Calculated properties

r2SCAN+rVV10 run on Fe dopant on the Ti sublattice at the (100)-plane 180° domain wall in tetragonal BaTiO3, a and b constrained to SrTiO3 substrate values, total defect charge q = -1, defect at x, y, z = (0.5, 0.5, 0.5) in the non-polar parent phase cell, one per 65 Å² of wall area finished: shortest bond of Fe (at its best place at the wall) = 1.95 Å, Bader charge of Fe (at its best place at the wall) = 1.82 e, magnetic moment of Fe (at its best place at the wall) = 4.02 μB, shortest bond of Fe (in its preferred domain) = 1.93 Å, Bader charge of Fe (in its preferred domain) = 1.82 e, magnetic moment of Fe (in its preferred domain) = 4.01 μB